Computed values

Task: estimate the r2SCAN result for β-Lu₂Si₂O₇.
Answer: largest principal value of the r2SCAN BTE lattice thermal conductivity tensor at 300 K 11.34 W/mK

Task: estimate the r2SCAN result for Na₅SiAs₃ [P2₁/c].
Answer: largest principal value of the r2SCAN BTE lattice thermal conductivity tensor at 300 K 0.78 W/mK

Q: What does r2SCAN give for Ge5Te6 [C2/c] (temperature: 300)?
A: The largest principal value of the r2SCAN BTE lattice thermal conductivity tensor at 300 K is 0.51 W/mK, the r2SCAN-BTE orientationally averaged lattice thermal conductivity at 300 K in the isotopically pure limit is 0.38 W/mK, the relative weight of four-phonon processes in the scattering of heat-conducting phonons at 300 K (r2SCAN Boltzmann transport) is 15.8 %, the cutoff MFP giving half of the total lattice thermal conductivity at 300 K by the BTE with the r2SCAN meta-GGA is 9.7 nm, the aa component of the lattice thermal conductivity tensor at 300 K (BTE with r2SCAN force constants) is 0.34 W/mK and the component of the lattice thermal conductivity tensor along b at 300 K (DFT-r2SCAN, BTE) is 0.31 W/mK.

Q: What does r2SCAN give for chalcopyrite BeGeP₂?
A: The largest principal value of the r2SCAN BTE lattice thermal conductivity tensor at 300 K is 70.09 W/mK.

Q: What does r2SCAN give for CaCd₂Sb₂ [P-3m1]?
A: The largest principal value of the r2SCAN BTE lattice thermal conductivity tensor at 300 K is 2.13 W/mK and the lattice thermal conductivity enhancement on isotopic purification at 300 K (r2SCAN) is 0.41 %.

Q: What does r2SCAN give for Co₃Sn₇ [Im-3m] (temperature: 300) (remark: without scattering by electrons; metallic, and in good metals electrons carry most of the heat; the lattice part leaves out scattering by electrons, so may be too high)?
A: The largest principal value of the r2SCAN BTE lattice thermal conductivity tensor at 300 K is 2.18 W/mK, the r2SCAN-BTE orientationally averaged lattice thermal conductivity at 300 K in the isotopically pure limit is 2.20 W/mK, the aa component of the lattice thermal conductivity tensor at 300 K (BTE with r2SCAN force constants) is 2.18 W/mK, the component of the lattice thermal conductivity tensor along b at 300 K (DFT-r2SCAN, BTE) is 2.18 W/mK and the lattice thermal conductivity κL in the c direction at 300 K from the phonon BTE with the r2SCAN functional is 2.18 W/mK.

Task: estimate the r2SCAN result for GeSi₂O₆ [C2] (temperature: 300).
Answer: largest principal value of the r2SCAN BTE lattice thermal conductivity tensor at 300 K 8.94 W/mK, r2SCAN-BTE orientationally averaged lattice thermal conductivity at 300 K in the isotopically pure limit 6.39 W/mK, relative weight of four-phonon processes in the scattering of heat-conducting phonons at 300 K (r2SCAN Boltzmann transport) 30.9 %, cutoff MFP giving half of the total lattice thermal conductivity at 300 K by the BTE with the r2SCAN meta-GGA 23.0 nm, aa component of the lattice thermal conductivity tensor at 300 K (BTE with r2SCAN force constants) 4.59 W/mK and component of the lattice thermal conductivity tensor along b at 300 K (DFT-r2SCAN, BTE) 5.52 W/mK

Q: What does r2SCAN give for orthorhombic ZnGeN₂ [Pna2₁]?
A: The largest principal value of the r2SCAN BTE lattice thermal conductivity tensor at 300 K is 66.41 W/mK.

Task: estimate the r2SCAN+rVV10 result for Er₃GaS₆ [Cmc2₁].
Answer: largest principal value of the r2SCAN BTE lattice thermal conductivity tensor at 300 K 4.30 W/mK

Task: estimate the r2SCAN+rVV10 result for Sr2Ca2As2O [I4/mmm].
Answer: largest principal value of the r2SCAN BTE lattice thermal conductivity tensor at 300 K 4.70 W/mK

Q: What does r2SCAN+rVV10 give for defect chalcopyrite CdIn₂Te₄?
A: The largest principal value of the r2SCAN BTE lattice thermal conductivity tensor at 300 K is 2.84 W/mK.

Q: What does r2SCAN+rVV10 give for CdBe4Te5 [I-4] (temperature: 300)?
A: The largest principal value of the r2SCAN BTE lattice thermal conductivity tensor at 300 K is 11.95 W/mK, the r2SCAN-BTE orientationally averaged lattice thermal conductivity at 300 K in the isotopically pure limit is 12.62 W/mK, the relative weight of four-phonon processes in the scattering of heat-conducting phonons at 300 K (r2SCAN Boltzmann transport) is 7.0 %, the cutoff MFP giving half of the total lattice thermal conductivity at 300 K by the BTE with the r2SCAN meta-GGA is 184.1 nm, the aa component of the lattice thermal conductivity tensor at 300 K (BTE with r2SCAN force constants) is 11.95 W/mK and the component of the lattice thermal conductivity tensor along b at 300 K (DFT-r2SCAN, BTE) is 11.95 W/mK.